Simulation summary

A statistically disordered mixed crystal of FePdMnAl in I4mm, #107 was studied in r2SCAN, where its average sphere-integrated spin moment magnitude per Fe atom equals 2.53 μB, its average sphere-integrated spin moment magnitude per Pd atom equals 0.06 μB and its average sphere-integrated spin moment magnitude per Mn atom equals 3.68 μB.

A statistically disordered mixed crystal of Gd2Si0.875Ge0.125O5 in P2_1/c, #14 was studied in r2SCAN, where its average sphere-integrated spin moment magnitude per Gd atom equals 6.86 μB.

A statistically disordered mixed crystal of Mg0.5Ni0.5TiO3 in R-3, #148 was studied in r2SCAN+U, where its average sphere-integrated spin moment magnitude per Ni atom equals 1.69 μB.

Within r2SCAN, a random alloy of Sr0.969Cr0.031O in Fm-3m is found to have an average sphere-integrated spin moment magnitude per Cr atom of 3.18 μB.

Within r2SCAN+U, a random alloy of LaTi0.625Ga0.375O3 in Pnma is found to have an average sphere-integrated spin moment magnitude per Ti atom of 0.65 μB.

A statistically disordered mixed crystal of Ru0.125Ta1.875O5 in C2/c, #15 was studied in r2SCAN, where its average sphere-integrated spin moment magnitude per Ru atom equals 1.35 μB.

A statistically disordered mixed crystal of Mn0.35Mo0.65Te2 in P6_3/mmc, #194 was studied in r2SCAN+rVV10, where its average sphere-integrated spin moment magnitude per Mo atom equals 0.37 μB, its average sphere-integrated spin moment magnitude per Mn atom equals 3.33 μB and its average sphere-integrated spin moment magnitude per Te atom equals 0.06 μB.

A random alloy of Ni0.25Mn0.75TiO3 in R-3 was studied in r2SCAN+U, where its average sphere-integrated spin moment magnitude per Mn atom equals 4.14 μB and its average sphere-integrated spin moment magnitude per Ni atom equals 1.70 μB.

Within r2SCAN+U, a statistically disordered mixed crystal of CaCu3Mn2Ti2O12 in Im-3, #204 is found to have an average sphere-integrated spin moment magnitude per Cu atom of 0.64 μB, an average sphere-integrated spin moment magnitude per Mn atom of 2.57 μB and an average sphere-integrated spin moment magnitude per O atom of 0.07 μB.

A statistically disordered mixed crystal of ZnFe1.5Cr0.5O4 in Fd-3m, #227 was studied in r2SCAN+U, where its average sphere-integrated spin moment magnitude per Fe atom equals 4.01 μB, its average sphere-integrated spin moment magnitude per Cr atom equals 2.44 μB and its average sphere-integrated spin moment magnitude per O atom equals 0.15 μB.

Within r2SCAN, a statistically disordered mixed crystal of V1.25Mn3.75SiB2 in I4/mcm, #140 is found to have an average sphere-integrated spin moment magnitude per Mn atom of 2.10 μB, an average sphere-integrated spin moment magnitude per V atom of 0.37 μB, an average sphere-integrated spin moment magnitude per Si atom of 0.10 μB and an average sphere-integrated spin moment magnitude per B atom of 0.11 μB.

A statistically disordered mixed crystal of Tc0.067Si0.933C in F-43m, #216 was studied in r2SCAN, where its average sphere-integrated spin moment magnitude per Tc atom equals 0.62 μB.

Within r2SCAN, a statistically disordered mixed crystal of Ir0.5Pd0.5F4 in Fdd2, #43 is found to have an average sphere-integrated spin moment magnitude per Ir atom of 0.51 μB and an average sphere-integrated spin moment magnitude per Pd atom of 0.11 μB.

A statistically disordered mixed crystal of TaCrAlC in P6_3/mmc, #194 was studied in r2SCAN, where its average sphere-integrated spin moment magnitude per Cr atom equals 1.73 μB.

A statistically disordered mixed crystal of Y0.25Gd1.75WO6 in P2_12_12_1, #19 was studied in r2SCAN, where its average sphere-integrated spin moment magnitude per Gd atom equals 6.86 μB.

A statistically disordered mixed crystal of NbCr0.5Ni0.5P in Pnma, #62 was studied in r2SCAN, where its average sphere-integrated spin moment magnitude per Nb atom equals 0.08 μB and its average sphere-integrated spin moment magnitude per Cr atom equals 1.33 μB.

A statistically disordered mixed crystal of Co0.75Mn0.25B in Pnma, #62 was studied in r2SCAN, where its average sphere-integrated spin moment magnitude per Co atom equals 0.37 μB and its average sphere-integrated spin moment magnitude per Mn atom equals 2.10 μB.